A C atom (bonded to 3 H and C; C-C 1.47 Å) of intact adsorbed acetone on dried amorphous SiO2, with strained, exposed Si and 1.4 free OH per nm² (coverage 0.69 per nm²) was studied in r2SCAN ΔSCF on r2SCAN+rVV10 geometries (remark: not checked against measurements; one small patch, and a learned potential made the glass; the surface is metastable, as it has a lower form; at best metastable, as a reacted form is lower), where its core-level C 1s binding-energy shift (relative to C bonded to 3 H and C in gaseous acetone) equals 0.69 eV, its initial-state part of the C 1s shift (relative to C bonded to 3 H and C in gaseous acetone) equals 1.55 eV and its final-state (screening) part of the C 1s shift (relative to C bonded to 3 H and C in gaseous acetone) equals -0.86 eV.
SiH3SiH2 adsorbed on Cl-precovered Rh(111) with 4.0 Cl atoms per nm² (1.01 nm² cell) was studied in rev-vdW-DF2 (remark: a bond is so stretched that an adsorbate may be little more than its pieces; an adsorbed state may be short-lived), where its shortest Si–Rh bond length between adsorbate and surface equals 2.28 Å, its shortest H–Rh bond length between adsorbate and surface equals 1.62 Å, its longest Si-H bond length in the adsorbate equals 1.78 Å and its Si-Si bond length of the adsorbed species equals 2.92 Å.
Within PBEsol on r2SCAN+rVV10 geometries, Y in place of Hf at the 180° domain wall on (100) in polar orthorhombic (Pca21) HfO2 (with the tetragonal pattern kept and the polar layers in register, charge -1, defect at (0.5, 0, 0.5) of the non-polar parent's cell, one defect per 51 Å² of wall, wall moving with oxygen staying in its cation tetrahedron) (remark: not checked against measurements; the fixed cell favours places midway through a step; depends on the cell's width; uncorrected for its images' field, which can attract the wall) is found to have a migration barrier for the domain-wall step through the defect, easier direction of 0.249 eV, an energy barrier for the domain wall to step through the defect in the harder direction of 0.251 eV, a largest overall uphill energy for the domain wall to get past the defect, easier of the two directions of 0.357 eV and a highest overall energy barrier for domain-wall motion past the defect in the harder direction of 0.359 eV.
A B atom occupying a Zn lattice site in ZnInGaO₄ in R3m (ordered approximant, +1 charged defect, excl. free-carrier scattering, directional avg.) was studied in r2SCAN + T-matrix and Boltzmann transport (remark: this method missed its lab check on dopants that give free carriers; the defect's scattering is probably a little low; the real, disordered material conducts heat much less well), where its threshold defect concentration (10% decrease in lattice thermal conductivity κ_lat, 300 K) equals 3.6e+19 cm⁻³ and its threshold defect concentration (50% decrease in lattice thermal conductivity κ_lat, 300 K) equals 8.7e+20 cm⁻³.
Within transition-state theory on optB88-vdW//r2SCAN+rVV10 (no better than guessing on published processes), the initial uptake of Si2H6 with no inhibitor on Cl-passivated Si(100)-2×1 surface (one Cl per dimer atom) relative to amorphous SiO2 with 4.1 OH groups per nm² (precursor at 10 Pa) (remark: r2SCAN+rVV10 missed its lab check on sticking probabilities; first steps on ideal surfaces, not a film's selectivity; one patch of a glass that a learned potential made; the limits are for a further step that takes 1 s or no time; the slab has a lower form; this approach missed its lab check on selectivity; uptake on Cl-terminated Si is rough) is found to have a lower bound on log10 of the ratio of the uptake rate on Cl-terminated Si to that on SiO2 at 400 °C of -8.3, a lower bound on log10 of the ratio of the uptake rate on Cl-terminated Si to that on SiO2 at 500 °C of -7.0, a lower bound on log10 of the ratio of the uptake rate on Cl-terminated Si to that on SiO2 at 600 °C of -6.1, an upper bound on log₁₀[r_uptake(Cl-terminated Si)/r_uptake(SiO2)] at T = 400 °C of -2.0, an upper bound on log₁₀[r_uptake(Cl-terminated Si)/r_uptake(SiO2)] at T = 500 °C of -1.6 and an upper bound on log₁₀[r_uptake(Cl-terminated Si)/r_uptake(SiO2)] at T = 600 °C of -1.3.
Within scalar-relativistic ωB97M-V, an isolated pair of neutral Ca and V atoms (lowest electronic state found, head-on collision, by centre-of-mass energy) (remark: not checked against measurements) is found to have a minimum internuclear distance at a collision energy of 1000 eV of 0.4854 Å and a minimum internuclear distance at a collision energy of 3000 eV of 0.3242 Å.
Within RPBE//rev-vdW-DF2, the reaction MoOCl4* + H* → MoOCl3* + HCl* on the Mo(321) surface (remark: this method puts whole depositions too far uphill) is found to have a reaction energy for separately adsorbed reactants and products of 1.04 eV.
P-doped Si3Ge (P-4m2, 1.56% of Ge sites substituted, 1.9×10²⁰ cm⁻³) (ordered alloy, periodic array of neutral dopants, at the undoped r2SCAN lattice, no spin-orbit coupling) was studied in r²SCAN (remark: not checked against measurements), where its impurity scattering potential for electrons (rms matrix element times cell volume) at q = 0.40 Å⁻¹ and 0.20 eV from the conduction band edge equals 38 eV Å³.
Within PBE0-D3(BJ), the gas-phase reaction AlMe2(OiPr) → AlHMe2 + Me2CO is found to have a transition-state imaginary wavenumber (magnitude) of 186 cm⁻¹, a d(C-H) of the breaking bond in the transition state of 2.179 Å, a d(Al-O) of the breaking bond in the transition state of 1.965 Å and an internuclear distance of the partially formed Al-H bond in the activated complex of 1.652 Å.
Tantalum-site copper (CuTa) in Ta4N5 (tantalum nitride) in I4/m was studied in optB86b-vdW on r2SCAN geometries (remark: not checked against measurements), where its solution energy of Cu relative to bulk Cu and bulk Ta equals 3.68 eV.
Within B3LYP-D4/C-PCM with no outer waters, aqueous C6H11N3O2²⁺ (singlet, protonated at amine N, carboxyl O and ring N ×2; ligand, in any protonation state: L-histidinate) is found to have a bond distance d(O–H) for the H with the most positive atomic charge of 0.978 Å and a ZPE correction of 494.2 kJ mol⁻¹.
Within ωB97X-D3(BJ), gaseous GeI⁺ (singlet, cation of: iodogermylidyne radical) is found to have a Hirshfeld partial charge on germanium of 0.73 e and a Hirshfeld partial charge on iodine of 0.27 e.
Within PBEsol ΔSCF on r2SCAN+rVV10 geometries, an N atom (bonded to 3 H, and to Al of the surface) of intact adsorbed NH3 on amorphous Al2O3 with 7.2 F per nm² (coverage 0.90 per nm²) (remark: not checked against measurements; one small patch, and a learned potential made the glass; the surface is metastable, as it has a lower form; a bond of the surface opens) is found to have a N 1s chemical shift referenced to the nitrogen atom bonded to 3 H in the free NH3 molecule of 2.23 eV.
An In atom (bonded to 6 O; to 5 O without the defect; 3.30 Å from the defect) at interstitial H (charge -1; as H on metal; nearest metals In at 1.9 Å, In at 1.9 Å, In at 2.8 Å, In at 3.0 Å and In at 3.3 Å) in indium gallium oxide (amorphous, 2 In per 1 Ga) was studied in HSE06 on r2SCAN geometries (remark: such values missed their lab check, which had only other elements; a learned potential made the glass; usually not the lowest form at this charge; includes a lasting rearrangement of the glass), where its C_Q(¹¹⁵In) equals -186 MHz.
the gas-phase reaction Mg(NEt2)2 + NH3 → Mg(NH2)(NEt2) + HNEt2 was studied in transition-state theory on r2SCAN-D4//PBE0-D3(BJ) (remark: not checked against measurements; the saddle lies below the separated products; the reactants first form a complex; the barrier from the reactants' complex may be much higher; at the collision or kT/h limit), where its log10 of the reaction frequency per molecule (s⁻¹) in 100 Pa of co-reactant at 200 °C equals 7.0 and its log10 of the reaction frequency per molecule (s⁻¹) in 100 Pa of co-reactant at 300 °C equals 6.9.
a vacuum-separated ZrO2 (111) slab containing 5 cation planes and constructed from the non-centrosymmetric orthorhombic structure (space group Pca2_1) (polar axis c, at +1.5% biaxial strain, with 1 × (OH⁻ added on the positive face and H⁺ added on the negative face) per 47 Å² cell) was studied in r2SCAN+rVV10 (remark: not checked against measurements), where its bulk-referenced out-of-plane strain between cation planes 1 and 2 (labeled from the face with positive bound polarization charge) equals 0.6 %, its bulk-referenced out-of-plane strain between cation planes 2 and 3 (labeled from the face with positive bound polarization charge) equals -0.3 %, its bulk-referenced out-of-plane strain between cation planes 3 and 4 (labeled from the face with positive bound polarization charge) equals 0.1 % and its bulk-referenced out-of-plane strain between cation planes 4 and 5 (labeled from the face with positive bound polarization charge) equals -0.4 %.
Within PBEsol ΔSCF on r2SCAN+rVV10 geometries, a surface Ru atom (bonded to 6 Al and 4 Ru, and to C and Al of the adsorbate; 0.2 Å above the adsorbate-free surface's top heavy atom; one of 2 alike) beside intact adsorbed AlMe3 on bare (110) face of RuAl (coverage 1.00 per nm²) (remark: its lab check passed, but had no case like this) is found to have a Ru 3d5/2 CLS relative to the substrate component of 0.22 eV.
Within HSE, the vacancy–hydrogen complex (V_Si–H_i) in beta-SiC (3C polytype, charge 0, spin 3/2, about C3v symmetry, nucleus: C with 1 H at 1.10 Å and 3 Si at 1.87 Å, 3.34 Å from the atom with the most spin) (remark: a state with opposed spins is lower; not HSE06's ground state) is found to have a ¹³C Fermi contact term a of 5.93 MHz, a dipolar part of the ¹³C hyperfine interaction, (A∥ − A_iso)/2 of 1.77 MHz, an integrated spin magnetization in the atom's Voronoi volume of 0.040 electrons, a l = 0 projected spin population in the atom's PAW sphere of 0.004 electrons and a p-orbital spin population in the atom's PAW sphere of 0.032 electrons.
Within transition-state theory on r2SCAN+rVV10, bis(acetylacetonato)dicarbonylruthenium adsorbed on clean C54-TiSi2(001) surface (1.57 nm² cell) (remark: not checked against measurements; a lower, reacted state exists; includes a rearrangement of the surface; the adsorbed molecule has a nearly broken bond; the slab has a lower form) is found to have an activation energy of non-dissociative desorption at 250 °C (Arrhenius) of 4.55 eV, a lg(A/s⁻¹) for desorption of the undissociated molecule, T = 250 °C of 22.3, a log10 of the first-order rate constant for molecular desorption in s⁻¹ at 150 °C of -31.9, a log10 of the first-order rate constant for molecular desorption in s⁻¹ at 250 °C of -21.5, a log10 of the first-order rate constant for molecular desorption in s⁻¹ at 350 °C of -14.5 and a log10 of the first-order rate constant for molecular desorption in s⁻¹ at 450 °C of -9.5.
Within DD-PBE0, N on O's site in amorphous In-Zn oxide (In:Zn = 2:1) (at an O site originally bonded to Zn at 1.98 Å, In at 2.12 Å, In at 2.12 Å, In at 2.59 Å) (remark: a learned potential made the glass; not checked against measurements, and a related check on crystals missed; one site in one model) is found to have an energy of reaction of ½N2 with the oxygen vacancy of charge 0 to give a filled site of charge -1 (Fermi level at the bottom of the conduction band, negative if energetically favourable) of -0.27 eV and an energy of reaction of ½N2 with the oxygen vacancy of charge +2 to give a filled site of charge -1 (Fermi level at the bottom of the conduction band, negative if energetically favourable) of 0.76 eV.
Oxygen-site chlorine (ClO) in zircon-type HfSiO4 was studied in HSE (remark: the host's gap may be too narrow; this method missed its lab check), where its transition level ε(+/−) measured from the VBM equals 5.10 eV and its transition level ε(+/−) measured down from the CBM equals 2.11 eV.
Within r2SCAN on r2SCAN+rVV10 geometries, a Hf atom (in Cl3Hf; bonded to 3 Cl, and to Cu of the surface) of the adsorbed product of the step HfCl4 → HfCl3* + Cl* on bare (111)-oriented copper surface (coverage 1.14 per nm²) (remark: the product may have lower forms) is found to have a Bader charge on Hf in the ground state of 2.09 e, a Hf Bader charge (core-hole state, incl. hole charge) of 1.74 e and a ΔN_Bader of the adsorbate (core-hole state minus ground state, overestimates charge transfer) of 1.13.
Within scalar-relativistic LDA, a pair of neutral Cu and Sr atoms in vacuum (lowest electronic state found, relative to the separate atoms) (remark: not checked against measurements) is found to have an interaction potential at an internuclear distance of 1.2 Å of 44.47 eV, an interaction potential at an internuclear distance of 1.3 Å of 28.06 eV, an interaction potential at an internuclear distance of 1.4 Å of 17.61 eV, an interaction potential at an internuclear distance of 1.5 Å of 10.99 eV, an interaction potential at an internuclear distance of 1.6 Å of 6.686 eV and an interaction potential at an internuclear distance of 1.8 Å of 1.974 eV.
Within scalar-relativistic Hartree-Fock, a pair of neutral Pt and Au atoms in vacuum (lowest electronic state found, head-on collision, by centre-of-mass energy) (remark: not checked against measurements) is found to have a minimum internuclear distance at a collision energy of 300 eV of 1.031 Å, a minimum internuclear distance at a collision energy of 1000 eV of 0.788 Å and a minimum internuclear distance at a collision energy of 3000 eV of 0.594 Å.